| Formula | Symmetry | Case | Method | Remark | Conduction-band effective mass [m0] |
|---|---|---|---|---|---|
| FeMgRbCsH6 | P3m1 | - | DFT-r2SCAN | doubtful | 1.08 |
| Rb2GeBr2I2 | I4/mmm | (001) biaxial strain, ε = +1% | DFT-HSE06 | - | 0.22 |
| C12H8AgN5Se3 | C2 | - | DFT-r2SCAN | doubtful | 0.73 |
| Li2Ba2AsBi | Amm2 | - | vdW-DF-C09 | - | 0.29 |
| M'-TaLuO4 | P2/c | - | BEEF-vdW | - | 2.09 |
| RbBrCl2 | R-3m | (0001) biaxial strain, ε = +2% | DFT (LDA) | - | 0.88 |
| CTe2 | P4_2/mnm | - | LDA+SOC | - | 0.79 |
| Ge3SiC4 | P-6m2 | - | rev-vdW-DF2 | - | 0.36 |
| Pb7SSe4Te2 | R-3m | ε_[11-20] = +0.8%, uniaxial | DFT-r2SCAN | doubtful | 0.15 |
| Zn2CdMgTe4 | Amm2 | - | DFT-r2SCAN | - | 0.12 |
| BeMgSi2As4 | I-4 | under biaxial strain of -3% in the (001) plane, other dimensions fixed | mBEEF | doubtful | 0.35 |
| Hg3BeS4 | P-43m | - | DFT-PBEsol | - | 0.07 |
| thortveitite-type Mg2As2O7 | - | - | DFT-HSE06 | - | 0.41 |
| HgCd7S6Se2 | P3m1 | - | DFT-PBEsol | doubtful: the gap is so narrow that the bands may be inverted | 0.06 |
| MgAg2SiO4 | I-4 | at 4 GPa | DFT-r2SCAN | - | 0.39 |
| C16H10ZnN4O2 | P-1 | at 4 GPa | N12 | doubtful | 5.52 |
| GaIn3Ge4O14 | R-3m | - | LAK | - | 0.24 |
| PbAt2 | P6_3mc | - | rev-vdW-DF2 | - | 0.20 |
| Sc2Se3 | Fddd | ε = +3% along [001], all other strain components zero | BEEF-vdW | doubtful | 0.51 |
| Ir2VYSb2 | Pmn2_1 | - | DFT-r2SCAN | - | 1.22 |
| C8H2Cl4O4 | C2/m | at 3 GPa | HSE06+D3 | doubtful | 1.98 |
| BiAlO3 | C2/m | (001) biaxial strain, ε = -2% | DFT-r2SCAN | - | 0.72 |
| C12H12CrO6 | R3 | - | DFT (LDA) | doubtful: the result may have an error that comes from the set-up or the analysis | 3.47 |
| orthorhombic TaLaO4 | - | ε_[100] = +3%, uniaxial | r2SCAN+rVV10 | - | 1.07 |